InGaSb2 (space group C222), neutral Ga vacancy (site 2 of 2), 36-atom cell, from the pure elements | MACE-MPA-0 (machine-learned potential) | formation energy 0.45 eV
tin monoarsenide (space group I4mm), neutral arsenic vacancy, 32-atom simulation cell, Sn-rich chemical potentials | WC (remark: doubtful: it includes the strain energy of another functional's geometry) | formation energy 0.75 eV
Sn4AuPd3Ba2 (space group P-4m2), neutral tin vacancy (site 1 of 3), 30-atom cell, μ_i = μ_i(pure element) | r2SCAN | formation energy 1.77 eV
Sn3CaSe4 (space group Cmmm), neutral tin vacancy (site 2 of 2), 32-atom cell, μ_i = μ_i(pure element) | PBEsol | formation energy 1.11 eV
AgMg2Ca3 (space group P4/mmm), neutral magnesium antisite on the silver site, 24-atom cell, μ_i = μ_i(pure element) | PBEsol | formation energy 0.56 eV
MgCd2Zn3Te6 (space group Pmm2), neutral Te vacancy (site 4 of 6), 24-atom cell, from the pure elements | PBEsol | formation energy 2.87 eV
CuGe2P3 (space group Imm2), neutral copper vacancy, 30-atom cell, μ_i = μ_i(pure element) | HSE06 (remark: doubtful: it includes the strain energy of another functional's geometry) | formation energy 1.56 eV
AgAuMg2 (space group P4/mmm), neutral gold vacancy, 32-atom cell, μ_i = μ_i(pure element) | PET-OMat-S (machine-learned potential) | formation energy 1.43 eV